Computed values

crystal	symmetry	case	theory	result
IrO2	P42/mnm	-1% uniaxial strain along [001]	GGA-PBE	average transverse strain 0.346 %
trigonal Cd3S2Te	P3m1, #156	(0001) in-plane biaxial strain of -3%	Stillinger-Weber (force field)	minimum optical phonon frequency ω_min at the Γ point (imaginary modes negative) 57.94 1/cm